Simulation summary

formula & space group & functional & bulk modulus B0 [GPa] \\
\hline
In₄Pt₂Zr₅ & Cmmm & r2SCAN meta-GGA & 107 \\
Sn₁₂Au₁₁ReMg₆Sc₆ & Pm & DFT (PBEsol) & 89 \\
TaN₂H₂ & R3m & r²SCAN+rVV10 & 90 \\
TaW2Mo & Fm-3m & r2SCAN meta-GGA & 280 \\
Au₂RuReNb₂ & Pmma & DFT (PBEsol) & 228 \\
Ni₂Lu₃ & C2/m & r2SCAN meta-GGA & 72 \\
Zn₁₃K₂Te₁₄ & P4̄m2 & r2SCAN meta-GGA & 43 \\
TiCs₄O₄ & P2₁/c & r2SCAN meta-GGA & 28 \\
Sr₃GeN₃ & R3̄ & r2SCAN meta-GGA & 70 \\
ScHf5Pd16Si7 & P4/mmm & r2SCAN meta-GGA & 190 \\
Bi6MoO9Cl6 & C2/m & r²SCAN+D4 & 49 \\
CoCrB & Pnma & DFT (PBEsol) & 320 \\